Simulation summary

Compound, Case, Functional, Remark, Reacting Ru–O bond distance at the saddle point [angstrom], Reacting Ru–C bond distance at the saddle point [angstrom]
OH-terminated amorphous SiO2 (4.1 OH nm⁻²), "reaction Ru(tmm)(CO)3 → Ru(tmm)(CO)2* + CO (Ru(tmm)(CO)3 = tricarbonyl(trimethylenemethane)ruthenium) at a full inhibitor layer of CF3COOH (bound by CF3COOH + OH* → C2O2F3* + H2O; 3.4 per nm²), 1.45 nm² cell", r2SCAN+rVV10, an unconfirmed saddle; one patch of a glass that a learned potential made; the slab has a lower form, 3.29, 3.24